Computed values

tetragonal PbTl$_{2}$P$_{4}$O$_{12}$ (space group I-4, tetragonal) by r²SCAN → crystal density 5.21 g/cm3, energy above the convex hull of competing phases -7 meV atom⁻¹, E$_{coh}$ 4.96 eV/atom